Calculated properties

ordered Ba0.5Ca0.5TiO3 (Amm2, orthorhombic); r2SCAN meta-GGA; static k value: 31.7